{"compound": "F4 Mg1 Tl2", "space_group": "I4/mmm", "method": "DD-r2SCANH with spin-orbit coupling", "calculated energy band gap [eV]": 5.82}
{"compound": "quartz (silica)", "space_group": "P3221", "method": "HSE", "calculated energy band gap [eV]": 7.78, "experimental value": "band gap = 9.0 eV (quartz, approximate)"}